Computed values

Formula; Symmetry; Theory; K0 [GPa]
trigonal TaNbGaC; No. 164; r2SCAN; 200